DFT results

1. magnesium molybdenum oxide (Mg4Mo2O9) (C2/c): r²SCAN+U effective electron mass at 13° to the a direction 10 mₑ, b-axis electron effective mass 14 mₑ, m_e* (13° from c*) 23 mₑ
2. HgMn(SeO4)2 (C2/m): r²SCAN+U m_e* (12° from a*) 0.43 mₑ, b-axis electron effective mass 0.45 mₑ, effective mass of electrons at an angle of 12° to the crystallographic c axis 0.57 mₑ